Formula, Symmetry, Case, Functional, Remark, Result
gas-phase electron-impact dissociative ionization Mo(O)H2 + e⁻ → MoH2⁺ (rearranged) + O + 2e⁻, -, -, CCSD(T)//ωB97X-D3(BJ), not checked against measurements; a large triples correction, minimum energy thermochemically required for the reaction at 0 K 13.58 eV
Ag, Fm-3m, "free-standing 1.23 nm thick (100) film, 6 atomic layers", r²SCAN, this method missed its lab check on elements' work functions, Φ 4.21 eV
wurtzite AlN, P63mc, "B on Al's site next to B on Al's site, in its lowest form at each charge", HSE06, not checked against measurements, "charge-state +1 relaxation volume, Fermi level pinned to the valence band edge -14.7 Å^3; relaxation volume for q = +1, EF at the CBM -7.7 Å^3; strain derivative of the defect formation energy, dE_f/dε, for biaxial tension in the (001) plane, q = +1, EF at the VBM 352 meV/%; strain sensitivity of the defect formation energy under [100] uniaxial tensile stress, signed minimum over orientations (q = +1, Fermi level at VBM) 70 meV/%; max. dE_f/dε over orientations (uniaxial stress ∥ [100], tensile ε > 0, q = +1, EF = E_VBM) 190 meV/%"
the first transition state in the aqueous cleavage of the Al-N bond of [Al(OH)3-NH2]⁻ (a cluster model of AlN in an alkali) by H3PO4, -, "3 further explicit waters, etchant at 1 mol/L, a path on which the metal first binds the new group; at this point: Al-O forms", B3LYP-D4/C-PCM, -, Al(central)–N(leaving) bond length 1.968 Å; imaginary frequency (absolute value) 87 1/cm; bond-forming Al–O distance 2.765 Å; forming bond–leaving group bond angle 172 degrees
InGaZnO4 in a low-density amorphous state at 5.53 g/cm³, -, "O atom (bonded to 1 In, 1 Ga and 2 Zn at 1.85 to 2.41 Å), quenched sample no. 2, free of defects", HSE06 on r²SCAN geometries, such values missed their lab check; a learned potential made the glass, ¹⁷O quadrupolar coupling constant C_Q 4.04 MHz
HfO2 (polar orthorhombic Pca2₁) doped with Ba on 3.12% of the cation sublattice and charge-balanced by vacancies on 1.56% of O sites, -, "ε_biax = +3%, (111) film, one Hf31BaO63 SQS, monodomain, axes: 1 long, 3 along P (P = 0 in fluorite)", PBEsol, not checked against measurements; functionals disagree widely, "piezoelectric charge constant d33,f of a clamped film, perpendicular to the film plane -1.47 pm/V"
clean Si(001)-2x1 with its in-plane lattice constant changed by −1.5%, -, "reaction N (adatom) + Si (top layer) → N (top layer) + Si (adatom) (incorporation of an adatom), 2.29 nm² surface cell", r²SCAN+rVV10, not checked against measurements, ΔE_inc (negative if favourable) -0.66 eV
OH⁻-induced B–F cleavage of the [B(OH)3-F]⁻ anion in water, -, "with 3 extra water molecules treated explicitly, 1 mol L⁻¹ etchant, via a dissociative pathway", ωB97M-V/SMD//B3LYP-D4, this method missed its lab check; continuum solvation is poor at so high a charge, "gas-phase ΔEel part of the activation Gibbs energy at 25 °C 231.9 kJ mol⁻¹; implicit solvation contribution to the free energy barrier at 25 °C -246.1 kJ mol⁻¹; vibrational zero-point term in the activation Gibbs energy at T = 25 °C 14.8 kJ mol⁻¹; ΔH‡_thermal (25 °C, excl. ZPE) -6.4 kJ mol⁻¹; entropic contribution (−TΔS‡) to the Gibbs free energy of activation at 25 °C 64.4 kJ mol⁻¹"